Simulation summary

optB88-vdW//rev-vdW-DF2 predicts that the reaction MoO2(acac)2(g) + 1/3 (CH3)2NNH2(g) → Mo(s) + 1/3 CH3NCH2(g) + 11/3 CH3CHO(g) + 1/3 HCN(g) + 7/3 CO(g) (acac: acetylacetonate) (remark: this method missed its lab check, putting depositions too far uphill) has a reaction energy (electronic) of 6.55 eV, a ΔrG at 200 °C, pi = 1 bar for every gas of 1.77 eV, a ΔrG at 300 °C, pi = 1 bar for every gas of 0.88 eV and a ΔrG at 400 °C, pi = 1 bar for every gas of 0.00 eV. rev-vdW-DF2 gives the reaction Rh(EtCp)(cod)(g) + 15 NH3(g) → Rh(s) + 15 HCN(g) + 51/2 H2(g) (cod: 1,5-cyclooctadiene) (remark: this method missed its lab check, putting depositions too far uphill) a reaction energy (electronic) of 33.16 eV, a ΔrG at 200 °C, pi = 1 bar for every gas of 11.31 eV, a ΔrG at 300 °C, pi = 1 bar for every gas of 7.99 eV and a ΔrG at 400 °C, pi = 1 bar for every gas of 4.60 eV. optB88-vdW//rev-vdW-DF2 gives the reaction Ru(C2H5)Cp(CO)2(g) + (CH3)3CNH2(g) → Ru(s) + 5 C2H4(g) + HCN(g) + 2 CO(g) (remark: this method missed its lab check, putting depositions too far uphill) a reaction energy (electronic) of 6.39 eV, a ΔrG at 200 °C, pi = 1 bar for every gas of 1.31 eV, a ΔrG at 300 °C, pi = 1 bar for every gas of 0.37 eV and a ΔrG at 400 °C, pi = 1 bar for every gas of -0.56 eV.